[r2SCAN+rVV10 with HSE06 band edges] BiSbTe₃ (P2/m), silicon on the tellurium site, ordered alloy, Wyckoff 2n, coordinated by 1 Sb and 2 Bi at an average distance of 3.04 Å, most favourable growth limit, chemical potentials relative to the elemental phases of -0.1 eV (Si) and -0.22 eV (Te) (remark: an unsure finite-size correction; not checked against measurements): formation energy with Fermi level at valence band top (charge 0) = 2.13 eV, formation energy with Fermi level at valence band top (charge -2) = 2.47 eV, formation energy with Fermi level in mid gap = 1.86 eV
[harmonic transition-state theory on rev-vdW-DF2] Si₂H₆* → SiH₃SiH₂* + H* step on Si-terminated NiSi₂(111) at a PF₃ precoverage of 1.7 nm⁻², slab area 1.15 × 10⁻¹⁴ cm² per cell (remark: this method missed its lab check on clean surfaces' barriers): log10 of the forward rate constant in s⁻¹ (200 °C) = 7.0, log10 of the forward rate constant in s⁻¹ (300 °C) = 7.8, log10 of the forward rate constant in s⁻¹ (400 °C) = 8.4, log10 of the reaction probability per collision from the gas (300 °C, if the layer doesn't block it) = -3.8
[r2SCAN+rVV10] amorphous ZrO₂ network, one triplet O2 molecule, diffusion bottleneck in a single cell, its center 0.95 Å from the closest atom of the guest-free glass, closest contact d(O–Zr) = 2.18 Å (remark: not checked against measurements; a learned potential made the glass; bonds of the glass change; the search can miss sites where the gas takes an electron or reacts; for the intact gas, which may also react with the glass; the gas reacts beyond the saddle; a structure isn't fully relaxed; the gas is partly an ion, which semilocal DFT favours; some of the gas's spin passes to the glass; the top is approximate, as no saddle converged): barrier to permeation (highest point of the easiest path through the glass, relative to the free gas) = 3.04 eV, barrier to diffusion (highest point of the easiest path through the glass, relative to the lowest site) = 2.25 eV, zero-point correction to the barrier to permeation = 0.05 eV
[r2SCAN+rVV10] lone Ni adatom on stepped Zn(0001) at the B step (triangular microfacet) (remark: a lower site may have been missed; the adatom is metastable, as it's lower once it enters or rearranges the surface): distance to the nearest Zn atom (at the step's foot) = 2.24 Å, Bader charge (at the step's foot) = -0.27 e, magnitude of its Hirshfeld spin moment (at the step's foot) = 0.00 μB
[PBEsol on HSE06 geometries] zinc-blende SiGe, platinum on the silicon site, an ordered alloy, charge +1, spin 1/2, about C3v symmetry, nucleus: Ge with 3 Si at 2.39 to 2.42 Å and 1 Pt at 2.43 Å, 2.43 Å from the atom with the most spin, mean of 3 alike (remark: sensitive to the k-mesh): net spin on the atom (in its Voronoi cell) = 0.035 electrons
[r2SCAN+rVV10] PH₃ adsorbed on fluorinated hexagonal La₂O₃(0001) with 15.0 F per nm², undissociated, 0.83 molecules/nm² (remark: one of several forms of this termination; the surface is metastable, as it has a lower form): net Bader charge on the adsorbate = 0.07 e, vacuum level shift on adsorption = -0.57 eV
[HSE06 on r2SCAN geometries] amorphous phase of In-Ga-Zn-O with 2:1:3 cation stoichiometry, In atom (bonded to 6 O; 3.84 Å from the defect) at interstitial H (charge +1; as a hydroxyl; nearest metals In at 2.5 Å, Zn at 2.6 Å, In at 2.6 Å, Zn at 2.7 Å and Zn at 2.8 Å) (remark: such values missed their lab check, which had only other elements; a learned potential made the glass): quadrupole coupling C_Q of ¹¹⁵In = 195 MHz
[HSE] Ga vacancy near the interface of a HfO₂ layer on a GaN(0001) substrate, d = 3.5 Å from interface 1 into GaN, (0001) Ga-face of GaN abutting HfO₂, NN: 4 N (remark: one site in one model): net spin moment (charge state -3) = 0.00 μB, shortest distance across the vacancy, N-N (charge state -3) = 3.42 Å
[PBEsol (partly with r2SCAN force constants) + T-matrix] zinc-blende InP, nitrogen on the phosphorus site, charge-neutral (remark: not checked against measurements): lowest resonant phonon-scattering frequency (sharp or broad, from the scattering phase shifts) = 2.7 THz
[binary-encounter-Bethe (BEB) theory on Hartree-Fock orbitals with an ωB97M-V threshold] gaseous InMe2Et, name: ethyldimethylindium (remark: this method missed its lab check): peak total electron-impact ionization cross section = 16.0 Å²
[r2SCAN+rVV10//rev-vdW-DF2] AlF₂I surface species on a NiAl(100) slab with aluminum termination (remark: the same calculation in rev-vdW-DF2 missed its lab check on binding energies): harmonic free energy of adsorption at 10 Pa (200 °C) = -1.84 eV, harmonic free energy of adsorption at 10 Pa (300 °C) = -1.57 eV, harmonic free energy of adsorption at 10 Pa (400 °C) = -1.31 eV
[ωB97X-D3(BJ)] metathesis reaction GeCl₃CH₂CH₃ + Zn(C₂H₅)₂ → GeCl₂(CH₂CH₃)₂ + Zn(C₂H₅)Cl in the gas phase: reaction entropy at 298 K and 1 bar = -18.5 J/(mol K), zero-point contribution to the reaction enthalpy = 4.0 kJ/mol